Compound  Space group  Case  Method  Remark  Result
monoclinic Pd2Au2Cu  C2/m  cadmium-on-palladium substitution (Cd(Pd)) (next to 7 Au, 3 Cu and 2 Pd), 8.33% Cd  DFT (PBEsol)  doubtful: the average over energy may be far from the value at the Fermi level itself, and can even change the other way  density of states within about 0.4 eV of the Fermi level 0.465 states/eV per atom
hexagonal Mg3Ir2PtIn3  P-62m  neutral platinum on the iridium site (Pt(Ir)), 27-atom cell  r²SCAN+SOC  -  density of states within about 0.4 eV of the Fermi level 0.401 states/eV per atom
cubic RuPdSb  F-43m  -  DFT (PBEsol)  -  density of states within about 0.4 eV of the Fermi level 0.589 states/eV per atom; shear modulus (Hill average) 49.73 GPa; Young's modulus (Hill average) 135.7 GPa; elastic constant C11 232.8 GPa; elastic constant C12 133.8 GPa; elastic constant C44 49.88 GPa
trigonal Pt2Cu  P3m1  silver-on-platinum substitution (Ag(Pt)) (site 1 of 4), 1 in 24  SOGGA11  -  density of states within about 0.4 eV of the Fermi level 0.826 states/eV per atom
orthorhombic Ta3VCo2  Fmm2  -  HSEsol  -  density of states within about 0.4 eV of the Fermi level 0.626 states/eV per atom; energy of mixing from Ta2Co and V2Co in the I4/mcm structure 34.92 meV/atom
tetragonal Y2PtGa8  P4/mmm  -  DFT (PBEsol)  -  density of states within about 0.4 eV of the Fermi level 0.351 states/eV per atom
tetragonal La2Rh2Au  P4/mbm  neutral native lanthanum interstitial (La(i)), 30-atom cell  r2SCAN meta-GGA  -  density of states within about 0.4 eV of the Fermi level 0.571 states/eV per atom
monoclinic Ti5CuSb2  C2/c  neutral antimony on the copper site (Sb(Cu)), 32-atom cell  r2SCAN meta-GGA  -  density of states within about 0.4 eV of the Fermi level 0.934 states/eV per atom
hexagonal Sr5Al6  P-6m2  barium-on-strontium substitution (Ba(Sr)) (14-fold site), 1 in 20  OFR2  -  density of states within about 0.4 eV of the Fermi level 0.586 states/eV per atom
monoclinic MoBr2Cl2  C2/m  -  TASK  -  density of states within about 0.4 eV of the Fermi level 0.315 states/eV per atom; spin polarisation near the Fermi level 98.51 %; largest spin moment on one atom 0.937 μB
rhombohedral TaRe3S4Te4  R3m  vanadium-on-tantalum substitution, 1 in 4  MS-PBEl  -  density of states within about 0.4 eV of the Fermi level 0.394 states/eV per atom
orthorhombic WMo2Ge4Si2  Fmm2  carbon-on-germanium substitution (C(Ge)) (next to 4 Ge, 2 Mo, 1 Si and 3 W), 25% C  AM05  -  density of states within about 0.4 eV of the Fermi level 0.382 states/eV per atom
trigonal WMoAl10  P312  -  BEEF-vdW  -  density of states within about 0.4 eV of the Fermi level 0.190 states/eV per atom
tetragonal Sr4In2N  I41/amd  phosphorus-on-nitrogen substitution (P(N)), 1 in 4  r²SCAN+D3(BJ)-ATM  -  density of states within about 0.4 eV of the Fermi level 0.465 states/eV per atom
Ru3Co2NiCu2  C222  -  r2SCAN meta-GGA  -  density of states within about 0.4 eV of the Fermi level 0.992 states/eV per atom; spin polarisation near the Fermi level -16.36 %; largest spin moment on one atom 1.841 μB
monoclinic In5Sn6  C2/m  -  DFT (PBEsol)  -  density of states within about 0.4 eV of the Fermi level 0.493 states/eV per atom
Mg3Y3PtGa2  P31m  neutral Y vacancy, 27-atom cell  optPBE-vdW  -  density of states within about 0.4 eV of the Fermi level 0.779 states/eV per atom
A15 Cr3Ge  -  magnesium-on-germanium substitution (Mg(Ge)), 1 in 8  BEEF-vdW  -  density of states within about 0.4 eV of the Fermi level 0.783 states/eV per atom
tetragonal La2Ir2Pt2P3  I-4m2  -  HSE06 hybrid DFT  -  density of states within about 0.4 eV of the Fermi level 0.257 states/eV per atom
monoclinic Pd3Se4  C2/m  -  HSE06 hybrid DFT  -  density of states within about 0.4 eV of the Fermi level 0.358 states/eV per atom
tetragonal V2Ni10AsP  I4/mmm  -  HSE12  -  density of states within about 0.4 eV of the Fermi level 0.202 states/eV per atom; spin polarisation near the Fermi level 37.18 %; largest spin moment on one atom 1.683 μB
V2Ru3Ir3  Pm  neutral Ir vacancy (site 2 of 3), 32-atom cell  r²SCAN+SOC  -  density of states within about 0.4 eV of the Fermi level 0.931 states/eV per atom
hexagonal Sr4Pd5Zn3  P-6m2  gold-on-palladium substitution (Au(Pd)) (site 2 of 4), 1 in 15  r2SCAN meta-GGA  -  density of states within about 0.4 eV of the Fermi level 0.392 states/eV per atom
Au4Zn3In  Pmma  -  HSE06 hybrid DFT  doubtful  density of states within about 0.4 eV of the Fermi level 0.206 states/eV per atom